[r²SCAN+rVV10] α-cristobalite SiO2(101) with 4.9 single silanols per nm², band of the Si-O stretch of OH bonded to Si (mixed with the motion of the slab's own bonds; one mode per cell) at the reacting site before the step O-HfCl3* + H2O → O-HfCl2(OH)* + HCl (earlier: HfCl4 binds at O-H and loses Cl as HCl), 1.6 nm² cell: mean length of the stretching bonds = 1.634 Å, Cartesian force constant between the bond's two atoms (along the bond) = 25.3 eV/Å², share of the named motion in the band = 56 %
[rev-vdW-DF2] SiH2OC(CH3)(CHC(CH3)(O))* on Si-terminated IrSi(011) (b < a < c setting) (remark: some starts fell apart, so it may be short-lived): shortest bond from adsorbate O to surface Si = 1.69 Å, shortest bond from adsorbate C to surface Si = 1.96 Å, shortest bond from adsorbate Si to surface Ir = 2.34 Å, shortest bond from adsorbate H to surface Ir = 1.70 Å, longest C-C bond length within the adsorbate = 1.52 Å, longest C-O bond length within the adsorbate = 1.44 Å